4-atom Fe cluster on β-Si3N4(10-10) with 4.5 NH2 and 4.5 NH per nm², adsorption only, no surface reaction by r²SCAN+rVV10 (remark: this method missed its lab check; an atom lies within the surface; rests on an intact structure that is metastable against reacting with the surface; the flat form may be barely stable, or a saddle; the flat form isn't level) → heaped or upright form energy, taken relative to the flat-lying form -0.63 eV